First-principles data

Crystal; Case; Functional; Remark; Result
P21/c Hf0.5Zr0.5O2 with 3.12% of the cations replaced by Ba, charge-balanced by O vacancies at 1.56% site concentration; fully relaxed, single Zr16Hf15BaO63 SQS; PBEsol; not checked against measurements; "shortest pseudocubic lattice parameter 5.114 Å; intermediate-length cell edge in the pseudocubic setting 5.221 Å; largest pseudocubic lattice parameter 5.290 Å"
the gas-phase reaction Mo(iPr)F5 → MoF5 + iPr; -; r²SCAN-D4//PBE0-D3(BJ); -; bond strength as the dissociation enthalpy at T = 298 K 121.2 kJ mol⁻¹
heavily Al-doped Si3Ge (P-4m2) with 2.08% substitution on the Ge sublattice (2.5×10²⁰ cm⁻³); ordered-alloy model without spin-orbit coupling, periodic arrangement of neutral dopant atoms, undoped bulk r2SCAN cell dimensions; TASK on r²SCAN geometries; not checked against measurements; number of free holes per dopant atom 1
the gas-phase reaction Ru(C2H5)Cp(CO)2 + SiCl(OSiH3)3 → RuCpCl(CO)2 + Si(OSiH3)3(CH2CH3); "second reactant: a molecular model of a chloride; surface modeled: silica"; ωB97M-V//ωB97X-D3(BJ); not checked against measurements; "H(products) − H(reactants) at 298 K -5.6 kJ mol⁻¹; Gibbs free energy of the products relative to the reactants at 100 °C and 1 bar -2.7 kJ mol⁻¹; Gibbs free energy of the products relative to the reactants at 200 °C and 1 bar -2.3 kJ mol⁻¹; Gibbs free energy of the products relative to the reactants at 300 °C and 1 bar -1.9 kJ mol⁻¹; Gibbs free energy of the products relative to the reactants at 400 °C and 1 bar -1.6 kJ mol⁻¹"
two-atom system of uncharged As and Tc in free space; most stable electronic state found, E = 0 for the dissociated atoms; scalar-relativistic r²SCAN; not checked against measurements; "interaction energy at a separation of 0.3 Å 8912.5 eV; interaction energy at a separation of 0.35 Å 5960.7 eV; interaction energy at a separation of 0.4 Å 4140.6 eV; interaction energy at a separation of 0.45 Å 2997.9 eV; interaction energy at a separation of 0.5 Å 2172.9 eV; interaction energy at a separation of 0.6 Å 1144.4 eV"
bare (-111) surface of monoclinic HfO2; "surface O atom (bonded to 2 Hf, and to Cl of the adsorbate; 0.1 Å above the adsorbate-free surface's top heavy atom) beside reacted Cl2 (split into Cl (on O) and Cl (on Hf)), θ = 0.76 nm⁻²"; r²SCAN+rVV10; other products may be lower; "shortest O–Hf bond length 2.24 Å; longest O–Hf bond 2.25 Å; O–Cl bond length to the adsorbate 1.68 Å"
gas-phase reaction Si(OMe)3(OiPr) → Si(OH)(OMe)3 + propene; -; PBE0-D3(BJ); not checked against measurements; "molar enthalpy of reaction, Δ_rH_m, at 298 K 70.6 kJ mol⁻¹; reaction entropy at a temperature of 298 K and a pressure of 1 bar 184 J/(mol K)"
gaseous TaO2(OH); name: hydroxodioxotantalum; ωB97X-D3(BJ); -; "zero point energy (ZPE) 0.510 eV; lowest harmonic wavenumber ν̃_min 170 cm^-1; highest vibrational frequency in the harmonic approximation 3950 cm^-1"
zinc-blende SiGe; substitutional S impurity at the Si site, ordered-alloy cell, N↑ − N↓ equivalent to 0 μB with defect charge +2 and 1 μB with defect charge +1; HISS; this method missed its lab check; "(+/2+) charge transition level above the VBM 0.65 eV; (+/2+) charge transition level below the CBM 0.70 eV"
HfO2 (polar orthorhombic, Pca2_1) with Zr on 25% of cation sites, dopants filling adjacent cation planes in turn, the planes perpendicular to the orthorhombic c axis of the polar phase; polar–spacer layer exchange pathway, uniform ferroelectric switching in a Hf24Zr8O64 supercell at zero stress; r2SCAN; "the same calculation in r2SCAN+rVV10 missed its lab check; another path to the same state is lower; real films switch at far lower fields"; "intrinsic coercive field from the maximum slope of the switching path, forward 14.5 MV/cm; backward-switching intrinsic Ec, from the steepest gradient of the energy–polarization path 14.5 MV/cm"
gas-phase dissociative electron attachment e⁻ + MgCl(OiPr) → Mg(OiPr) + Cl⁻; -; PBE0-D3(BJ)//ωB97X-D3(BJ); not checked against measurements; reaction threshold energy from thermochemistry at 0 K 1.12 eV
Cu2O(100) with 5.6 bridging OH per nm² (a model of copper's native oxide); tetrakis(dimethylamido)molybdenum adsorbed, 1.43 nm² cell; transition-state theory on optB88-vdW//r²SCAN+rVV10; not checked against measurements; "Arrhenius activation energy for molecular desorption (250 °C) 1.08 eV; decadic logarithm of the molecular desorption rate constant in s⁻¹ at 150 °C 5.2; decadic logarithm of the molecular desorption rate constant in s⁻¹ at 250 °C 7.7; decadic logarithm of the molecular desorption rate constant in s⁻¹ at 350 °C 9.4; decadic logarithm of the molecular desorption rate constant in s⁻¹ at 450 °C 10.6"
reaction Ru(dmpd)2* + H* → Ru(dmpd)* + Hdmpd* on Ru(0001) precovered with 10.1 H per nm²; 1.59 nm² cell, Hdmpd: 2,4-dimethyl-1,3-pentadiene, dmpd: 2,4-dimethylpentadienyl; harmonic transition-state theory on optB88-vdW//rev-vdW-DF2; "the same calculation in rev-vdW-DF2 missed its lab check on clean surfaces' barriers; the search may have missed a lower arrangement of the layer; the path may rise further; the barrier may be too low, as DFT didn't follow the whole path; a lower path may have been missed; only an estimate, as no saddle converged; may be too fast, as any rise to the separated fragments isn't counted"; "common logarithm of the rate constant of the forward reaction in s⁻¹ per site, at 200 °C and unit coverages -0.3; common logarithm of the rate constant of the forward reaction in s⁻¹ per site, at 300 °C and unit coverages 2.2; common logarithm of the rate constant of the forward reaction in s⁻¹ per site, at 400 °C and unit coverages 4.0"
indium phosphide (InP); substitutional Li impurity at the In site, total magnetization (μB): 1 for q = -1, 0 for q = -2; HISS; "from an extrapolated curve; such barriers missed their lab check, and real ones can be far lower"; "Eb (Marcus), electron capture, q = -1 0.29 eV; Eb,p (classical, CC diagram, q = -2 before capture) 0.02 eV; Marcus barrier height for hole trapping at the defect with charge -2 0.00 eV"
amorphous phase of In-Ga-Zn-O with 4:1:1 cation stoichiometry; "O atom (bonded to 4 In; 2.65 Å from the defect) at an O vacancy holding one H (charge -1; as H on metal; the missing O was bonded to 4 In; nearest metals Ga at 1.7 Å, In at 1.7 Å, In at 1.8 Å, In at 3.2 Å and Zn at 3.6 Å)"; HSE06 on r²SCAN geometries; "such values missed their lab check; a learned potential made the glass; it may ionize in a larger cell; metals trap two of the electrons, and in HSE06 such forms are almost never as stable as charge +1"; oxygen-17 quadrupolar coupling C_Q -1.76 MHz
gaseous Ru(allyl)(CO); name: (allyl)(carbonyl)ruthenium; ωB97M-V//ωB97X-D3(BJ); "a ground state's spin is unsure; spin-contaminated"; energy of the relaxed anion relative to the anion at the neutral geometry -0.09 eV